First-principles data

Q: What does r2SCAN on r2SCAN+rVV10 geometries give for one N2 molecule in hydrogenated amorphous SiCN with 39 atomic percent hydrogen (simulated as Si36N22C28H54) (one cell's permeation bottleneck, inside a 12 Si/5 C/7 N ring, center 1.42 Å from the nearest original glass atom position, tightest contact 2.06 Å from N to H) (remark: not checked against measurements; the glass is a bond-switching model)?
A: The energy barrier for permeation from the gas phase to the highest saddle point on the most favourable path through the glass is 1.69 eV and the energy barrier for diffusion along the easiest path through the glass (highest point minus lowest-energy site) is 1.77 eV.

Task: estimate the r²SCAN result for an O atom (bonded to 2 In and 2 Zn; 3.20 Å from the defect) at an O vacancy (charge +2; the missing O was bonded to 2 In and 2 Zn; nearest metals In at 2.2 Å, Zn at 2.3 Å, Zn at 2.4 Å, In at 2.5 Å and In at 3.4 Å) in amorphous In-Ga-Zn oxide (In:Ga:Zn = 4:2:3) (remark: not checked against measurements; a learned potential made the glass; without the cell's charged background, about 0.2 eV higher per unit of positive charge; with the core hole its sign may differ).
Answer: initial-state chemical shift of the O 1s binding energy from its mean in the defect-free film -0.07 eV and change in the atom's initial-state O 1s binding energy on introducing the defect 0.19 eV

Q: What does HSE06 give for a lanthanum atom occupying a silicon lattice site in 3C-SiC (q = -1) (remark: from a small supercell, whose images affect the defect strongly)?
A: The radial distance R of the 4 nearest C atoms from La is 2.27 angstrom and the radial force constant k_r between La and each of its 4 nearest C neighbours is 11.5 eV/Å².

Task: estimate the r²SCAN result for an O atom (bonded to 3 In; 3.87 Å from the defect) at an O vacancy holding two H (charge 0; as two H on metals; the missing O was bonded to 3 In and 1 Zn; nearest metals In at 2.0 Å, In at 2.5 Å, Zn at 2.5 Å, In at 2.7 Å and In at 2.8 Å) in amorphous InGaZnO_x (In/Ga/Zn molar ratio 5/1/3) (remark: not checked against measurements; a learned potential made the glass; includes a lasting rearrangement of the glass; with the core hole its sign may differ).
Answer: initial-state chemical shift of the O 1s binding energy from its mean in the defect-free film -0.50 eV and change in the atom's initial-state O 1s binding energy on introducing the defect 0.05 eV

Q: What does ωB97X-D3(BJ) give for the bimolecular gas-phase abstraction step CH3 + ScCl3 → CH3Cl + ScCl2?
A: The distance between the Sc and Cl atoms of the reacting bond in the first reactant is 2.27 angstrom, the Mayer bond order of the reacting Sc-Cl bond in the first reactant is 1.09 and the Hirshfeld stockholder charge of the first reactant's scandium atom is 0.70 e.

Task: estimate the RPBE result for H2O adsorbed on bare NiSi(010), in the setting Pnma, whose b is the shortest axis (coverage 0.89 per nm², intact) (remark: not checked against measurements; the thin slab distorts; the surface is metastable, as it has a lower form).
Answer: binding energy to the surface (negative if bound) -0.27 eV

Q: What does r²SCAN give for interstitial H in amorphous In-Zn-O with an In/Zn atomic ratio of 1/3 (H attached to both Zn (1.58 Å) and In (1.95 Å), 2.54 Å from the closest O, charge state q = -1) (remark: a learned potential made the glass; this method's wavenumbers just missed their lab check)?
A: The ω_max of H (harmonic) is 1843 cm⁻¹ and the H Bader charge is -0.44 e.

Task: estimate the r2SCAN+rVV10 result for polar orthorhombic (Pca21) Hf0.5Zr0.5O2 with Gd on 6.25% of the cation sites and compensating vacancies on 1.56% of the O sites ((001) film at +1% biaxial strain, one quasi-random Hf15Zr15Gd2O63 cell).
Answer: effective coordination of Gd atoms 6.4, average bond length of Gd 2.303 angstrom, effective coordination of Hf atoms 6.7, average bond length of Hf 2.138 angstrom, effective coordination of Zr atoms 6.5 and average bond length of Zr 2.148 angstrom

Q: What does r2SCAN molecular dynamics give for one impact of a neutral 25 eV Ar atom on initially clean buckled-dimer Si(100)-p(2×2) with 13.5 F atoms added per nm² (incident along the normal, on a line that passes 0.72 Å from F 1.0 Å above the top and 1.81 Å from Si 0.2 Å below the top, slab at 0 K) (remark: one trajectory, not a mean)?
A: The max. Ar depth relative to the highest host atom (positive below, negative above) is -0.92 angstrom, the r_min(projectile–F) over the trajectory is 1.58 angstrom, the r_min(projectile–Si) over the trajectory is 2.74 angstrom, the maximum E_recoil over all Si atoms of the slab is 8.69 eV and the maximum E_recoil over all F atoms of the slab is 4.80 eV.

Q: What does rev-vdW-DF2//r2SCAN+rVV10 give for an inhibitor layer of HCOOH (bound by HCOOH + OH* → CHO2* + H2O) on OH-terminated amorphous SiO2 (4.1 OH nm⁻²) (slab cell with a surface area of 1.45 nm²) (remark: r2SCAN+rVV10 missed its lab check on layers' densities and losses; one patch of a glass that a learned potential made; the slab has a lower form)?
A: The differential adsorption reaction energy per molecule, 0 → 0.7 molecules/nm² (negative = exothermic) is -0.04 eV, the differential adsorption reaction energy per molecule, 0.7 → 1.4 molecules/nm² (negative = exothermic) is 0.24 eV, the differential adsorption reaction energy per molecule, 1.4 → 2.1 molecules/nm² (negative = exothermic) is 0.29 eV, the differential adsorption reaction energy per molecule, 2.1 → 2.8 molecules/nm² (negative = exothermic) is 0.34 eV and the differential adsorption reaction energy per molecule, 2.8 → 3.4 molecules/nm² (negative = exothermic) is 0.38 eV.

Q: What does r²SCAN give for a defect pair of a fluorine atom occupying an oxygen lattice site and a silicon atom occupying a zirconium lattice site in monoclinic ZrO2 (charge +1, on the O site with 3 Zr at 2.05 to 2.16 Å, atom: F with 2 Zr at 2.15 to 2.24 Å, 3 O at 2.57 to 2.75 Å and 1 Si at 2.59 Å, part of the defect)?
A: The ground-state q_Bader(F) is -0.80 e.

Task: estimate the r2SCAN + defect scattering theory result for a titanium atom occupying a silicon lattice site in ZrSi2 (Cmcm) (4c silicon site, first neighbor another silicon atom 2.60 Å away) (remark: not checked against measurements; it's magnetic in only some functionals).
Answer: isotropic average of the dilute-limit defect resistivity per at.% 71.3 μΩ cm per at.%, a-axis residual resistivity per atomic percent in the dilute limit 48.2 μΩ cm per at.%, b-axis residual resistivity per atomic percent in the dilute limit 132 μΩ cm per at.% and c-axis residual resistivity per atomic percent in the dilute limit 33.2 μΩ cm per at.%

Task: estimate the r²SCAN result for bulk Si (Fd-3m) containing B_Si defects at a site fraction of 1.85% (9.2×10²⁰ cm⁻³) (neutral dopants on a regular lattice, r2SCAN cell of the dopant-free crystal, SOC off) (remark: not checked against measurements).
Answer: no. of itinerant holes per dopant atom 1

Task: estimate the PBEsol result for randomly placed interstitial N atoms in Ir (Fm-3m) (2.9 per 100 lattice sites).
Answer: density of states at the Fermi level 0.90 states/(eV atom)

Q: What does transition-state theory on optB88-vdW//r2SCAN+rVV10 give for bis(ethylcyclopentadienyl)ruthenium adsorbed on a full inhibitor layer of trimethoxy(propyl)silane (bound by Si(nPr)(OMe)3 → SiC6H15O3* + ½ H2; 1.9 per nm²) on bare Ru(0001) (1.57 nm² cell) (remark: not checked against measurements; with estimated vibrations)?
A: The Arrhenius desorption activation energy of the intact molecule at 250 °C is 0.97 eV, the decadic logarithm of the molecular desorption rate constant in s⁻¹ at 150 °C is 6.7, the decadic logarithm of the molecular desorption rate constant in s⁻¹ at 250 °C is 8.9 and the decadic logarithm of the molecular desorption rate constant in s⁻¹ at 350 °C is 10.4.

Task: estimate the harmonic transition-state theory on r2SCAN+rVV10//rev-vdW-DF2 result for the reaction Al(C2H5)3* + RuCl4* → Al(C2H5)3Cl* + RuCl3* on the Al-terminated RuAl(100) surface (remark: the same calculation in rev-vdW-DF2 missed its lab check on barriers; close to its periodic image, so may depend on the cell's size; only an estimate, as no saddle converged).
Answer: log10 of the forward rate constant in s⁻¹ at 200 °C, per site at unit coverages 7.0, log10 of the forward rate constant in s⁻¹ at 300 °C, per site at unit coverages 8.1 and log10 of the forward rate constant in s⁻¹ at 400 °C, per site at unit coverages 8.8

Task: estimate the r2SCAN+rVV10 with HSE06 band edges result for a molybdenum interstitial defect in InP (under the most favourable growth conditions for the dopant, Δμ_Mo = -0.74 eV relative to the elemental phase) (remark: a lower state may be missing; not checked against measurements).
Answer: E_f(q = +2, E_F = E_VBM) 2.77 eV, E_f(q = +1, E_F = E_VBM) 3.33 eV and formation energy with the Fermi level at midgap 4.04 eV

Task: estimate the transition-state theory on rev-vdW-DF2//r2SCAN+rVV10 result for the etch step (*N)3Si(NH2) + H2O(g) → (*N)2Si(NH2)(OH) + *NH (H2O breaking the Si-N back bond) on amorphous Si3N4 with NH2 and NH surface densities of 4.3 and 4.3 nm⁻² (at the Si atom initially coordinated to four N atoms at 1.72, 1.75, 1.77 and 1.77 Å, breaking the 1.77 Å bond, 1.16 nm² supercell) (remark: r2SCAN+rVV10 missed its lab check on barriers; a lower path may exist; its edge-sharing tetrahedra may be unusually reactive; one patch of a glass that a learned potential made; one site of one small amorphous model; the surface is metastable, as it has a lower form).
Answer: log10(r/s⁻¹) for barrier crossing per vacant site from the gas at 1 Torr and 25 °C -25.9, log10(r/s⁻¹) for barrier crossing per vacant site from the gas at 1 Torr and 250 °C -14.2, log10(r/s⁻¹) for barrier crossing per vacant site from the gas at 1 Torr and 600 °C -7.9, log10 of the forward rate constant (s⁻¹) at 25 °C, starting from the adsorbed reactant -25.2, log10 of the forward rate constant (s⁻¹) at 250 °C, starting from the adsorbed reactant -9.3 and log10 of the forward rate constant (s⁻¹) at 600 °C, starting from the adsorbed reactant -0.9

Task: estimate the scalar-relativistic MP2 result for an isolated S⁰–K⁰ atom pair (lowest-energy state found, zero impact parameter, as a function of c.m. collision energy) (remark: not checked against measurements).
Answer: distance of closest approach at 1 eV 1.911 angstrom, distance of closest approach at 3 eV 1.784 angstrom, distance of closest approach at 10 eV 1.532 angstrom, distance of closest approach at 30 eV 1.236 angstrom, distance of closest approach at 100 eV 0.960 angstrom and distance of closest approach at 300 eV 0.695 angstrom

Q: What does r2SCAN-D4/SMD//B3LYP-D4 give for the wet-chemical oxidation of the silicon–germanium bond in SiH2F–GeH3 (SiGe cluster model) by aqueous peracetic acid (3 extra explicit H2O, [etchant] = 1 M, multistep oxidation pathway) (remark: this method missed its lab check; in ωB97M-V/SMD it lies below a neighboring minimum, so is no barrier from that side)?
A: The activation free energy ΔG‡ from the isolated reactants to TS1 at 25 °C (H transfer with formation of the Si-O bond) is 24.9 kJ mol⁻¹.

Q: What does transition-state theory on rev-vdW-DF2//r2SCAN+rVV10 (no better than guessing on published processes) give for the initial uptake of PCl3 with no inhibitor on bare Si(100), with buckled dimers (p(2×2)) versus amorphous Si2N2O with 1.7 NH2, 3.4 OH and 3.4 NH per nm² (precursor gas at 10 Pa) (remark: this method missed its lab check on sticking probabilities; first steps on ideal surfaces, not a film's selectivity; one patch of a glass that a learned potential made; the slab has a lower form; this approach missed its lab check on selectivity; uptake on Si2N2O may be too high; uptake on bare Si may be too high)?
A: The common logarithm of the uptake rate on bare Si normalized to that on Si2N2O at 400 °C is 8.7, the common logarithm of the uptake rate on bare Si normalized to that on Si2N2O at 500 °C is 8.2 and the common logarithm of the uptake rate on bare Si normalized to that on Si2N2O at 600 °C is 7.6.

Q: What does PBEsol on r2SCAN+rVV10 geometries give for a short-circuited Pt(001)/PbTiO3(001)/Pt(001) capacitor with a tetragonal P4mm film (16 cation planes thick, ending in TiO2 below and PbO above, fcc Pt strained to fit the film, abrupt single-domain model) (remark: not checked against measurements)?
A: The excess energy of the P↑ state over the P↓ state is -0.95 J/m^2.

Q: What does r2SCAN+rVV10 on r2SCAN geometries give for interstitial Na in amorphous WO3 (q = +1, mean over supercells) (remark: not checked against measurements; a learned potential made the glass)?
A: The migration barrier over 10 Å from the lowest-energy site is 0.73 eV.

Q: What does optB88-vdW//rev-vdW-DF2 give for the reaction AlBr2* → AlBr* + Br* on Mo(111) (remark: this method puts whole depositions too far uphill)?
A: The reaction energy E_rxn, non-interacting separate adsorbates is -0.45 eV.

Q: What does r2SCAN+rVV10//rev-vdW-DF2 give for SiH2Br2* → SiH2Br* + Br* on the Si-terminated tetragonal WSi2(112) surface (remark: not checked against measurements)?
A: The reaction energy E_rxn, non-interacting separate adsorbates is -1.50 eV.

Q: What does B3LYP-D4/C-PCM give for the intermediate in the aqueous cleavage of the Si-Si bond of SiH2(OH)-Si(GeH3)3 (a cluster model of SiGe) by water (3 further explicit waters, in pure water, direct path with no adduct; at this point: with the bond broken and a new group on the center)?
A: The Si–Si(leaving group) distance is 4.795 angstrom.

Task: estimate the RPBE//rev-vdW-DF2 result for the reaction AlCpI* → AlI* + (Cp)* on Al-terminated Al3Ti(110).
Answer: forward activation barrier from the adsorbed reactant 0.57 eV

Task: estimate the B3LYP-D4/C-PCM result for In–P bond scission in aqueous In(OH)2(H2O)-PH2, a molecular model of InP, by H2O with the aid of NH3 (3 extra explicit H2O, [etchant] = 1 M, hydrolysis pathway) (remark: this method missed its lab check; the metal has fewer neighbors than in many solids, so may react far more easily than its film; the metal may hold too few waters; ωB97M-V's barriers on metals are below measured ones).
Answer: Gibbs free energy rise ΔG (25 °C, between the two barrier-defining points of ωB97M-V) 105.2 kJ mol⁻¹

Task: estimate the PBEsol result for Ti-doped monoclinic Hf0.5Zr0.5O2 (P21/c) with 6.25% of cation sites substituted (ε_xx = ε_yy = -2% referred to the polar phase's (001) plane, this phase's own lowest-energy orientation, one SQS realization, Hf15Zr15Ti2O64) (remark: not checked against measurements).
Answer: smallest pseudocubic lattice constant 4.914 angstrom, intermediate pseudocubic lattice constant 5.129 angstrom and pseudocubic long-axis length 5.339 angstrom

Q: What does HISS give for the nitrogen-on-oxygen substitutional defect in amorphous indium-gallium-zinc oxide (In:Ga:Zn molar ratio of 1:1:2) (O site coordinated by one Ga (1.92 Å), two Zn (1.94, 2.03 Å) and one In (2.20 Å) in the pristine host) (remark: a learned potential made the glass; not checked against measurements, and a related check on crystals missed; a single hole may be bound too weakly; one site in one model)?
A: The effective electron correlation energy (U) is 0.05 eV.

Task: estimate the r²SCAN result for an a-HfO2/a-In2O3 stack (interface no. 1) (remark: one small model of the interface; the same calculation in HSE06 missed its lab check).
Answer: valence-band-edge difference, amorphous In2O3 minus amorphous HfO2 0.30 eV and ΔE_C = E_C(a-HfO2) − E_C(a-In2O3) 3.02 eV

Task: estimate the PBE0-D3(BJ)//ωB97X-D3(BJ) result for gaseous CH2 (name: methylene).
Answer: adiabatic ionization potential 10.48 eV